Computed values

In2PI (P-6m2)
functional: revPBE
theoretical min. direct gap: 0.682 eV

HfC (P6_3mc)
functional: PBE0@PBE
theoretical min. direct gap: 2.234 eV